Simulation summary

amorphous indium gallium oxide with an atomic In:Ga ratio of 1:5, O atom (of those within 4 Å) whose 1s level changes most at an O vacancy (charge +2)
functional: LAK with a full core hole on r2SCAN geometries
remark: such values missed their lab check; a learned potential made the glass; some sites aren't minima in HSE06; most sites include a lasting rearrangement of the glass
first-moment (centroid) shift ΔE of the O K-edge absorption versus the same atom in the defect-free host, mean for the 4 sites coordinated to 2 In and 2 Ga: -0.21 eV
first-moment (centroid) shift ΔE of the O K-edge absorption versus the same atom in the defect-free host, mean for the 6 sites coordinated to 1 In and 2 Ga: -0.15 eV